Calculated properties

HSE06 gives the (11-20) surface of BaCaAs2 in P-6m2 (9.4 Å film) an E_vac − E_VBM of 2.82 eV. r²SCAN+D3(BJ)-ATM gives a trigonal TiCdTeO6(11-20) slab in P312 (7.7 Å film) an E_vac − E_VBM of 7.68 eV. HSE06 predicts that a trigonal CoSb2O6(10-10) slab in P-31m (9.0 Å film) (remark: not the ground state) has an E_vac − E_VBM of 8.23 eV. HSE12s+SOC gives an orthorhombic CuLuO3(100) slab in Pnma (9.1 Å film) an E_vac − E_VBM of 7.20 eV. LDA gives an orthorhombic NaHF2(001) slab in Pnnm (10.3 Å film) an E_vac − E_VBM of 8.32 eV. r²SCAN+rVV10 gives a tetragonal ReFeSr2O6(100) slab (8.3 Å film) (remark: doubtful) an E_vac − E_VBM of 4.12 eV. HSEsol+SOC predicts that the (010) surface of Pb3Zn2S5 in C2/m (6.1 Å film) has an E_vac − E_VBM of 5.52 eV. PBEsol predicts that the (100) surface of Ba3GeO in Pnma (11.3 Å film) has an E_vac − E_VBM of 1.83 eV. HSEsol predicts that a sheet of InGaSSe2 in R3m (1 layer) (remark: doubtful) has an E_vac − E_VBM of 5.23 eV. LDA gives the (11-20) surface of LiO in P-6m2 (9.3 Å film) an E_vac − E_VBM of 4.05 eV. r²SCAN+D3(BJ)-ATM predicts that the (010) surface of P4N6O in Pnnm (10.3 Å film) has an E_vac − E_VBM of 6.82 eV. v2-sregTM predicts that the (001) surface of MgH2OCl2 in Pnma (11.3 Å film) has an E_vac − E_VBM of 5.53 eV. HISS gives the (100) surface of avogadrite (KBF4) in Pnma (4.3 Å film) an E_vac − E_VBM of 11.44 eV. HSE06 gives a monoclinic HfO2(100) slab in C2/m (7.7 Å film) an E_vac − E_VBM of 8.06 eV. HLE16 gives a monoclinic KRbSe5(010) slab in Cm (21.0 Å film) (remark: doubtful: the cells may differ in a second way, such as a distortion that only some of them made, so their differences needn't come from the stated change) an E_vac − E_VBM of 5.60 eV. r²SCAN+D3(BJ) predicts that a monoclinic KRbSb2S4(100) slab in C2 (7.6 Å film) has an E_vac − E_VBM of 4.29 eV. rVV10 gives an atomically thin sheet of monoclinic Zr2Hf3S4Se6 in Cm (1 layer) an E_vac − E_VBM of 5.89 eV. r²SCAN+rVV10 predicts that the (100) surface of InGaAl2P4 in I-42m (13.9 Å film) has an E_vac − E_VBM of 5.62 eV. PBEsol predicts that a cubic IrSbTe(001) slab in P2_13 (9.6 Å film) has an E_vac − E_VBM of 4.77 eV. r²SCAN+D3(BJ) predicts that an atomically thin sheet of rhombohedral CaI2 in R-3m (1 layer) has an E_vac − E_VBM of 7.03 eV. r2SCAN predicts that a tetragonal CrCuSr2O3S(100) slab in P4/nmm (5.8 Å film) has an E_vac − E_VBM of 3.17 eV. PBEsol predicts that a monoclinic SrCF(010) slab in C2/m (6.1 Å film) has an E_vac − E_VBM of 4.36 eV. HISS+SOC predicts that a monoclinic Zn3CdTe4(010) slab in Cm (4.4 Å film) has an E_vac − E_VBM of 6.06 eV. HISS+SOC gives a trigonal SnPb2SeTe2(11-20) slab in P3m1 (4.4 Å film) an E_vac − E_VBM of 5.21 eV. AM05 gives the (100) surface of Cs2SnBrI3 in Immm (14.4 Å film) an E_vac − E_VBM of 4.35 eV. PBEsol predicts that the (100) surface of PbSnSe2 in P4/nmm (6.5 Å film) has an E_vac − E_VBM of 4.38 eV. OFR2 gives a (11-20) slab of Zn2MgP2 (about 8 Å thick (on the ordered crystal's own axes), with Cd for the outermost Zn) an E_vac − E_VBM of 4.32 eV. r2SCAN predicts that a rhombohedral TlGdSe2(11-20) slab in R-3m (8.3 Å film) has an E_vac − E_VBM of 4.64 eV. LDA+U gives an atomically thin sheet of orthorhombic CrOCl in Pmmn (2 layers) an E_vac − E_VBM of 6.63 eV. HSE06 predicts that a trigonal VAgK2Cl6(10-10) slab in P-3m1 (17.8 Å film) has an E_vac − E_VBM of 6.38 eV. PBEsol predicts that a (110) slab of AgBSe2 (about 8 Å thick (on the ordered crystal's own axes), with S for the outermost Se) has an E_vac − E_VBM of 5.49 eV. LDA gives an orthorhombic Cu2GeS3(110) slab in Cmc2_1 (11.1 Å film) an E_vac − E_VBM of 5.42 eV.